Computed values

In2AlGaP2As2 (C2) was studied in r²SCAN+D3(BJ) (remark: doubtful: it includes the strain energy of another functional's geometry), where its E_mix (ref. InGaPAs and InAlPAs, both I212121) equals 1.101 meV/atom.